First-principles data

crystal & case & functional & remark & log10 of the backward rate constant in s⁻¹ (300 °C, per site at unit coverages) \\
\hline
surface step Rh(hfac)* + O* → Rh* + CF$_{3}$C(O)$_{2}$CHC(CF$_{3}$)O* on Rh(100) & hfac: hexafluoroacetylacetonate & harmonic transition-state theory on rev-vdW-DF2 & this method missed its lab check on barriers; the saddle is only one stage's, and another may be higher; the barrier may be too low, as DFT didn't follow the whole path; the barrier may be far too high, as the path may not begin at the reactant's lowest pose; DFT didn't follow the whole path & 5.8 \\